## MnCo2Ni9 (P4/mmm)
PBEsol results
net magnetization: 1.03 Bohr magnetons per atom

## NiGaSe2 (Pmn21)
BLYP results
remark: doubtful: it includes the strain energy of another functional's geometry
relative energy E_rel (reference: I-42d ordering): 19.56 meV per atom

## Cd3SeTe2 (I-4m2)
LDA results
lowest Γ-point phonon frequency excluding acoustic modes (imaginary reported as negative): 18.41 cm⁻¹

## Zr3Co2Cu3 (P-62m)
r2SCAN results
formation energy: -0.15 eV per atom

## Ba2Au2Zn (C2/m)
PBEsol results
mean atomic volume: 28.7 Å³ per atom

## CsSn2Br5 (I4/mcm), +3% uniaxial strain along [110], other dimensions held
PBEsol results
remark: doubtful
m_e*: 0.40 m_0

## Mg2HfO4 (C2/m)
TPSS results
photon energy at which the absorption coefficient reaches 10 μm⁻¹: 5.259 eV
R at 589 nm: 9.429 %
refractive index n (λ = 589 nm): 1.886
Im(ñ) at 589 nm: 0.000
refractive index n (λ = 193 nm): 2.482
Im(ñ) at 193 nm: 1.029

## TaW4CrN6 (P-6m2)
MACE-MPA-0 (machine-learned potential) results
remark: without LO-TO splitting
ω_max(Γ): 558 cm⁻¹

## Pd4Ni3Sn2 (C2/m)
PBEsol results
density ρ: 10.89 g/cm^3
average nearest-neighbor distance ⟨d_NN⟩: 2.620 angstrom
lattice parameter a: 8.431 angstrom
b lattice parameter: 3.937 angstrom
cell length c: 8.052 angstrom
cell angle beta (conventional cell): 106.8 deg

## BaSi2 (P4332), at 3 GPa
HSE03 results
calculated E_gap: 0.23 eV
experimental value: BaSi2 (phase not stated) at ambient pressure: band gap = 1.3 eV (indirect, approximate)

## Pd3Si4 (R-3m), -2.4% biaxial strain in the (0001) plane
PET-MAD-S 1.6 (machine-learned potential) results
energy relative to the unstrained structure: 11.49 meV per atom
direction-averaged in-plane stress σ_ip (positive for tension): -5.056 GPa

## Fe4Pt3Ni (Pmmm)
HSE06 results
calculated E_gap: 0.00 eV